Computed values

amorphous 1:1:2 indium-gallium-zinc oxide, Ga atom (with a share of the trapped electrons; neighbours O at 1.86, 1.93 and 1.99 Å; nearest metal Zn at 2.39 Å; 4.5 Å from the defect) at an O vacancy holding one H (charge -1; as H on metal; the missing O was bonded to 1 Ga and 2 Zn; nearest metals Zn at 1.6 Å, Zn at 1.9 Å, Ga at 2.0 Å, Zn at 2.9 Å and Ga at 3.3 Å) by HSE06 ΔSCF on r2SCAN geometries (remark: not checked against measurements; a learned potential made the glass; it may ionize in a larger cell; metals trap two of the electrons, and in HSE06 such forms are almost never as stable as charge +1; without the cell's charged background, about 0.2 eV higher per unit of positive charge) => Ga 2p core-level shift (CLS) from the mean Ga binding energy in the pristine film -0.80 eV
a-InGaO (In:Ga = 3:1), Ga atom (with a share of the trapped electrons; neighbours O at 1.91, 1.94 and 2.02 Å; nearest metal In at 2.91 Å; 1.58 Å from the defect) at an O vacancy (charge 0; the missing O was bonded to 2 In and 1 Ga; nearest metals Ga at 1.6 Å, In at 2.2 Å, In at 2.6 Å, Ga at 3.0 Å and In at 3.6 Å) by HSE06 ΔSCF on r2SCAN geometries (remark: not checked against measurements; a learned potential made the glass) => Ga 2p core-level shift (CLS) from the mean Ga binding energy in the pristine film -0.41 eV
a-GaZnO (Ga:Zn = 1:2), Ga atom (neighbours O at 1.92, 1.93, 1.95 and 1.97 Å; H at 1.68 Å; nearest metal Zn at 2.96 Å; 1.68 Å from the defect) at an O vacancy holding one H (charge +1; as H on metal; the missing O was bonded to 1 Ga and 3 Zn; nearest metals Ga at 1.8 Å, Zn at 1.9 Å, Zn at 2.4 Å, Zn at 3.0 Å and Zn at 3.2 Å) by HSE06 ΔSCF on r2SCAN geometries (remark: not checked against measurements; a learned potential made the glass; without the cell's charged background, about 0.2 eV higher per unit of positive charge) => Ga 2p core-level shift (CLS) from the mean Ga binding energy in the pristine film -0.01 eV
amorphous 1:4:1 indium-gallium-zinc oxide, Ga atom (neighbours O at 1.80, 1.82, 1.83 and 1.94 Å; nearest metal Ga at 3.13 Å; 2.49 Å from the defect) at interstitial H (charge +1; as a hydroxyl; nearest metals Ga at 2.5 Å, Zn at 2.5 Å, In at 3.0 Å, Ga at 3.4 Å and In at 3.4 Å) by HSE06 ΔSCF on r2SCAN geometries (remark: not checked against measurements; a learned potential made the glass; without the cell's charged background, about 0.2 eV higher per unit of positive charge) => Ga 2p core-level shift (CLS) from the mean Ga binding energy in the pristine film -0.07 eV
amorphous In-Ga-Zn oxide (In:Ga:Zn = 5:1:3), Ga atom (neighbours O at 1.89, 1.91, 2.00 and 2.03 Å; H at 1.73 Å; nearest metal In at 3.08 Å; 1.73 Å from the defect) at an O vacancy holding two H (charge +2; as one H on metal and a hydroxyl; the missing O was bonded to 3 In and 1 Ga; nearest metals Ga at 1.8 Å, In at 2.3 Å, In at 2.3 Å, In at 2.3 Å and In at 3.5 Å) by HSE06 ΔSCF on r2SCAN geometries (remark: not checked against measurements; a learned potential made the glass; without the cell's charged background, about 0.2 eV higher per unit of positive charge) => Ga 2p core-level shift (CLS) from the mean Ga binding energy in the pristine film 0.43 eV
a-Al2O3/a-In3GaZn2O8 stack, Ga atom (bonded to 6 O at 1.87 to 2.28 Å; 3.1 Å from the defect's centre; at the interface) at an O vacancy (charge 0; 2.8 Å into the amorphous In3GaZn2O8 from the interface) in a stack by PBEsol ΔSCF on HSE06 geometries (remark: atoms' shifts narrowly missed their lab check; one small model of the interface; includes a wider rearrangement of the stack; not converged with the cell's size) => ΔBE(Ga 2p) vs. the interior mean of defect-free amorphous In3GaZn2O8 0.64 eV, initial-state part of ΔEB(Ga 2p) w.r.t. the mean EB of interior sites in amorphous In3GaZn2O8 with the defect absent 0.51 eV
amorphous Ga2O3 (a-Ga2O3), Ga atom (with a share of the trapped electrons; neighbours O at 1.84, 1.94 and 1.95 Å; nearest metal Ga at 2.49 Å; 1.6 Å from the defect) at an O vacancy (charge 0; the missing O was bonded to 3 Ga; nearest metals Ga at 1.6 Å, Ga at 1.6 Å, Ga at 1.9 Å, Ga at 3.4 Å and Ga at 3.5 Å) by r2SCAN ΔSCF (remark: not checked against measurements; a learned potential made the glass) => Ga 2p core-level shift (CLS) from the mean Ga binding energy in the pristine film 0.15 eV
reduced-density amorphous InGaZnO4 (ρ = 4.75 g cm⁻³), Ga atom (neighbours O at 1.85, 1.86, 2.02 and 2.09 Å; H at 1.72 Å; nearest metal Zn at 2.91 Å; 1.72 Å from the defect) at interstitial H (charge -1; as H on metal; nearest metals Ga at 1.7 Å, Zn at 1.7 Å, Zn at 3.4 Å, In at 3.6 Å and Zn at 3.6 Å) by LAK ΔSCF on r2SCAN geometries (remark: not checked against measurements; a learned potential made the glass; usually not the lowest form at this charge; without the cell's charged background, about 0.2 eV higher per unit of positive charge) => Ga 2p core-level shift (CLS) from the mean Ga binding energy in the pristine film -0.47 eV
a-InGaO (In:Ga = 1:2), metal atom (of those within 4 Å) whose 1s level changes most at an O vacancy (charge +2) by LAK ΔSCF on r2SCAN geometries (remark: not checked against measurements; a learned potential made the glass; without the cell's charged background, about 0.2 eV higher per unit of positive charge; some sites include a lasting rearrangement of the glass) => Ga 2p binding energy minus its mean value in the defect-free film (averaged over 6 Ga sites) 0.39 eV, lower end of the range of Ga 2p binding-energy shifts ΔEb at 6 Ga sites (zero at the Ga mean of the film without defects) -0.43 eV, Ga 2p core-level binding energy shift relative to the Ga average in the defect-free film (maximum over 6 sites where the atom is Ga) 1.00 eV
Al0.5Ga0.5N grown pseudomorphically on GaN(0001), Ga atom (bonded to 4 N at 1.96 to 1.97 Å; 6.0 Å into the Al0.5Ga0.5N from the interface at the N face (000-1) of GaN) in a stack by HSE06 ΔSCF (remark: atoms' shifts narrowly missed their lab check; one small model of the interface; the alloy is an ordered stand-in; includes this model's interface dipole) => Ga 2p CLS vs. mean BE inside GaN 0.19 eV
wurtzite AlN (P63mc), Ga-H pair (Ga_{Al}–H_{i}), charge -1, atom: Ga with 4 N at 1.94 to 1.96 Å, part of the defect by r2SCAN ΔSCF (remark: such values missed their lab check, which had only other elements) => Ga 2p core-level binding energy shift relative to substitutional Ga on the Al site in charge state 0 -0.44 eV, initial-state contribution to the Ga 2p core-level shift relative to substitutional Ga on the Al site in charge state 0 -0.42 eV, core-hole screening contribution to the Ga 2p binding-energy shift with respect to substitutional Ga_Al with charge 0 -0.02 eV
overlayer of Al2O3 on (001)-oriented GaAs terminated by arsenic atoms, Ga atom (bonded to 4 As at 2.44 to 2.51 Å; 2.3 Å into the GaAs from the interface) in a stack by HSE06 ΔSCF (remark: atoms' shifts narrowly missed their lab check; one small model of the interface) => Ga 2p CLS vs. mean BE inside GaAs 0.04 eV
amorphous 3:1:1 indium-gallium-zinc oxide, Ga atom (neighbours O at 1.81, 1.85, 1.87 and 1.95 Å; nearest metal In at 2.96 Å), defect-free quenched configuration #4 by HSE06 ΔSCF on r2SCAN geometries (remark: not checked against measurements; a learned potential made the glass) => Ga 2p core-level shift (CLS) from the mean Ga binding energy in the pristine film 0.51 eV
a-GaZnO (Ga:Zn = 1:1), Ga atom (neighbours O at 1.84, 1.86, 1.89 and 1.97 Å; nearest metal Zn at 3.02 Å; 2.04 Å from the defect) at an O vacancy (charge +2; the missing O was bonded to 2 Ga and 1 Zn; nearest metals Ga at 1.9 Å, Ga at 2.0 Å, Zn at 2.2 Å, Zn at 3.1 Å and Ga at 3.2 Å) by LAK ΔSCF on r2SCAN geometries (remark: not checked against measurements; a learned potential made the glass; without the cell's charged background, about 0.2 eV higher per unit of positive charge) => Ga 2p core-level shift (CLS) from the mean Ga binding energy in the pristine film 0.79 eV
wurtzite ZnO (P63mc), Ga on Zn's site next to Sn on Zn's site, charge +1, atom: Ga with 4 O at 1.84 to 1.87 Å, part of the defect by HSE06 ΔSCF on r2SCAN geometries (remark: such values missed their lab check, which had only other elements) => Ga 2p core-level binding energy shift relative to substitutional Ga on the Zn site in charge state +1 -0.22 eV
In0.5Ga0.5P grown pseudomorphically on GaAs(001), Ga atom (bonded to 4 As at 2.45 Å; 9.2 Å into the GaAs from the interface) in a stack by PBEsol ΔSCF on HSE06 geometries (remark: atoms' shifts narrowly missed their lab check; one small model of the interface; the alloy is an ordered stand-in) => Ga 2p CLS vs. mean BE inside GaAs 0.00 eV, ΔEB(Ga 2p, initial state) relative to the GaAs interior mean 0.00 eV, final-state term of ΔEB(Ga 2p) relative to the mean line in the GaAs interior 0.00 eV
a-InGaO (In:Ga = 1:1), Ga atom (neighbours O at 1.86, 1.86, 1.90, 1.91 and 2.13 Å; nearest metal In at 2.99 Å; 3.01 Å from the defect) at an O vacancy (charge +2; the missing O was bonded to 1 In and 2 Ga; nearest metals Ga at 1.7 Å, Ga at 1.8 Å, In at 2.1 Å, Ga at 3.0 Å and Ga at 3.2 Å) by LAK ΔSCF on r2SCAN geometries (remark: not checked against measurements; a learned potential made the glass; without the cell's charged background, about 0.2 eV higher per unit of positive charge) => Ga 2p core-level shift (CLS) from the mean Ga binding energy in the pristine film -0.70 eV
amorphous Ga-Zn oxide (Ga:Zn = 2:1), Ga atom (with a share of the trapped electrons; neighbours O at 1.87, 1.87 and 1.98 Å; nearest metal Ga at 2.60 Å; 1.51 Å from the defect) at an O vacancy (charge 0; the missing O was bonded to 2 Ga and 1 Zn; nearest metals Ga at 1.5 Å, Ga at 1.7 Å, Zn at 2.2 Å, Ga at 3.2 Å and Ga at 3.3 Å) by HSE06 ΔSCF on r2SCAN geometries (remark: not checked against measurements; a learned potential made the glass) => Ga 2p core-level shift (CLS) from the mean Ga binding energy in the pristine film -0.37 eV
amorphous In-Ga-Zn oxide (In:Ga:Zn = 4:2:3), Ga atom (neighbours O at 1.84, 1.87, 1.93 and 2.15 Å; H at 1.73 Å; nearest metal Ga at 3.10 Å; 1.73 Å from the defect) at an O vacancy holding one H (charge +1; as H on metal; the missing O was bonded to 2 In and 1 Ga; nearest metals Ga at 1.7 Å, In at 2.2 Å, In at 2.3 Å, Zn at 2.7 Å and Zn at 3.5 Å) by HSE06 ΔSCF on r2SCAN geometries (remark: not checked against measurements; a learned potential made the glass; without the cell's charged background, about 0.2 eV higher per unit of positive charge) => Ga 2p core-level shift (CLS) from the mean Ga binding energy in the pristine film 0.22 eV
amorphous In-Ga-Zn oxide (In:Ga:Zn = 1:3:2), Ga atom (neighbours O at 1.83, 1.89 and 1.92 Å; H at 1.60 Å; nearest metal Zn at 2.81 Å; 1.6 Å from the defect) at an O vacancy holding two H (charge 0; as two H on metals; the missing O was bonded to 1 Ga and 3 Zn; nearest metals Ga at 1.8 Å, Zn at 2.0 Å, Zn at 2.2 Å, Zn at 2.2 Å and Ga at 3.0 Å) by LAK ΔSCF on r2SCAN geometries (remark: not checked against measurements; a learned potential made the glass) => Ga 2p core-level shift (CLS) from the mean Ga binding energy in the pristine film 0.29 eV
Al0.25Ga0.75N grown pseudomorphically on GaN(0001), Ga atom (bonded to 1 H at 1.83 Å and 4 N at 1.99 to 2.02 Å; bonded to the added H; 1.6 Å into the Al0.25Ga0.75N from the interface at the Ga face (0001) of GaN) at interstitial H (charge -1; 2.3 Å into the Al0.25Ga0.75N from the interface at the Ga face (0001) of GaN) in a stack by PBEsol ΔSCF on HSE06 geometries (remark: atoms' shifts narrowly missed their lab check; one small model of the interface; the alloy is an ordered stand-in; includes this model's interface dipole) => Ga 2p XPS chemical shift relative to the average binding energy inside defect-free GaN -0.58 eV, gallium 2p chemical shift excluding final-state screening, referred to the average photoemission line inside the GaN without the defect -0.61 eV, ΔEB(Ga 2p), final-state component, referred to the average line inside the GaN in the defect-free structure 0.03 eV
amorphous 1:2:1 indium-gallium-zinc oxide, Ga atom (neighbours O at 1.81, 1.86 and 1.92 Å; H at 1.55 Å; nearest metal Zn at 2.99 Å; 1.55 Å from the defect) at an O vacancy holding one H (charge -1; as H on metal; the missing O was bonded to 3 In and 1 Ga; nearest metals Ga at 2.3 Å, In at 2.3 Å, In at 2.4 Å, In at 2.5 Å and Zn at 3.1 Å) by LAK ΔSCF on r2SCAN geometries (remark: not checked against measurements; a learned potential made the glass; it may ionize in a larger cell; metals trap two of the electrons, and in HSE06 such forms are almost never as stable as charge +1; includes a lasting rearrangement of the glass; without the cell's charged background, about 0.2 eV higher per unit of positive charge) => Ga 2p core-level shift (CLS) from the mean Ga binding energy in the pristine film -0.10 eV
amorphous In-Ga-Zn oxide (In:Ga:Zn = 1:1:4), Ga atom (with a share of the trapped electrons; neighbours O at 1.89, 1.97 and 2.01 Å; nearest metal Zn at 2.45 Å; 1.55 Å from the defect) at an O vacancy (charge 0; the missing O was bonded to 1 Ga and 3 Zn; nearest metals Zn at 1.5 Å, Ga at 1.6 Å, Zn at 2.2 Å, Zn at 2.6 Å and Zn at 2.8 Å) by r2SCAN ΔSCF (remark: not checked against measurements; a learned potential made the glass; includes a lasting rearrangement of the glass) => Ga 2p core-level shift (CLS) from the mean Ga binding energy in the pristine film -0.23 eV
Al0.25Ga0.75N(0001)–Al2O3 interface structure, Ga atom (bonded to 3 N at 1.87 to 1.90 Å; 2.2 Å from the defect's centre; 1.3 Å into the Al0.25Ga0.75N from the interface at the Ga face (0001) of Al0.25Ga0.75N) at an O vacancy (charge +2; 0.8 Å into the amorphous Al2O3 from the interface at the Ga face (0001) of Al0.25Ga0.75N) in a stack by r2SCAN ΔSCF on HSE06 geometries (remark: atoms' shifts narrowly missed their lab check; one small model of the interface; the glass has partly ordered) => Ga 2p BE shift vs. the same atom without the defect 1.57 eV
wurtzite GaN (P63mc), Sb on N's site, charge 0, atom: Ga with 3 N at 1.94 Å and 1 Sb at 2.37 Å, 2.4 Å from the defect by r2SCAN ΔSCF (remark: such values missed their lab check, which had only other elements) => Ga 2p core-level shift relative to the perfect crystal -0.15 eV, Ga 2p initial-state CLS vs. defect-free bulk 0.17 eV, core-hole screening component of the gallium 2p XPS chemical shift vs. the defect-free crystal -0.32 eV
pseudomorphic In0.5Al0.5As on In0.5Ga0.5As(001), Ga atom (bonded to 4 As at 2.49 Å; 2.2 Å into the In0.5Ga0.5As from the interface) in a stack by HSE06 ΔSCF (remark: atoms' shifts narrowly missed their lab check; one small model of the interface; the alloy is an ordered stand-in) => Ga 2p CLS vs. mean BE inside In0.5Ga0.5As 0.02 eV
a-HfO2/a-InGa3Zn2O8 stack, Ga atom (bonded to 4 O at 1.79 to 1.85 Å; 3.1 Å from the defect's centre; 2.1 Å into the amorphous InGa3Zn2O8 from the interface) at C on O's site with added H (charge +3; 0.7 Å into the amorphous InGa3Zn2O8 from the interface) in a stack by PBEsol ΔSCF on HSE06 geometries (remark: atoms' shifts narrowly missed their lab check; one small model of the interface; includes a wider rearrangement of the stack; atoms move off their sites; a lower structure may be missing) => Ga 2p BE shift vs. the same atom without the defect 0.69 eV, Ga 2p core-level shift in the initial-state approximation, with respect to the same atom in the absence of the defect 0.71 eV, core-hole screening contribution to the Ga 2p shift with respect to the same atom in the absence of the defect -0.02 eV
a-InGaO (In:Ga = 1:5), Ga atom (neighbours O at 1.87, 1.92, 1.98 and 2.00 Å; H at 1.68 Å; nearest metal Ga at 2.95 Å; 1.68 Å from the defect) at an O vacancy holding two H (charge 0; as two H on metals; the missing O was bonded to 1 In and 3 Ga; nearest metals Ga at 2.1 Å, Ga at 2.1 Å, In at 2.3 Å, Ga at 2.8 Å and In at 3.5 Å) by r2SCAN ΔSCF (remark: not checked against measurements; a learned potential made the glass) => Ga 2p core-level shift (CLS) from the mean Ga binding energy in the pristine film -0.35 eV
zinc-blende GaAs (F-43m), H at an interstitial site, charge +1, atom: Ga with 1 H at 1.87 Å and 3 As at 2.40 Å, 1.9 Å from the defect by PBEsol ΔSCF on r2SCAN geometries (remark: such values missed their lab check, which had only other elements; one k-point can split like atoms by about 0.3 eV) => Ga 2p core-level shift relative to the perfect crystal 0.68 eV
amorphous In-Ga-Zn oxide (In:Ga:Zn = 2:1:2), Ga atom (neighbours O at 1.89, 1.89 and 1.90 Å; H at 1.57 Å; nearest metal Zn at 2.97 Å; 1.57 Å from the defect) at an O vacancy holding two H (charge +2; as one H on metal and a hydroxyl; the missing O was bonded to 3 In and 1 Ga; nearest metals Ga at 1.8 Å, In at 2.3 Å, In at 2.5 Å, In at 2.5 Å and Ga at 3.6 Å) by r2SCAN ΔSCF (remark: not checked against measurements; a learned potential made the glass; without the cell's charged background, about 0.2 eV higher per unit of positive charge) => Ga 2p core-level shift (CLS) from the mean Ga binding energy in the pristine film 0.33 eV
cubic GaP, antisite P on the Ga sublattice, charge +2, atom: Ga with 4 P at 2.34 to 2.44 Å, 3.9 Å from the defect by r2SCAN ΔSCF (remark: such values missed their lab check, which had only other elements) => Ga 2p core-level shift relative to the perfect crystal 0.65 eV, Ga 2p initial-state CLS vs. defect-free bulk 0.66 eV, core-hole screening component of the gallium 2p XPS chemical shift vs. the defect-free crystal -0.01 eV
pseudomorphic GaP/Si(001), Ga atom (bonded to 4 P at 2.36 Å; 8.2 Å into the GaP from the interface) in a stack by r2SCAN ΔSCF on HSE06 geometries (remark: atoms' shifts narrowly missed their lab check; one small model of the interface) => Ga 2p CLS vs. mean BE inside GaP 0.00 eV